dhcp magnesium by revTPSS → density of states N(E) averaged over approximately E_F ± 0.2 eV 0.431 states/eV per atom
rock-salt lead selenide (space group Fm-3m) by DFT (PBE) → directional harmonic mean hole mass ⟨1/m_h*⟩⁻¹ 0.133 mₑ; vs experiment: hole mass = 0.34 m_e (300 K)
Sc4In3N7 (scandium indium nitride) (space group R3m) by WC → directional harmonic mean hole mass ⟨1/m_h*⟩⁻¹ 0.426 mₑ
KYPt2P2 (potassium yttrium platinum phosphide) (space group Pmm2) by DFT (PBE) → density of states N(E) averaged over approximately E_F ± 0.2 eV 0.392 states/eV per atom